PBE run on Al5GaAs4Sb2 (Cm) (remark: doubtful) finished: mean electronic relative permittivity = 11.25, long-wavelength refractive index (mean over directions) = 3.354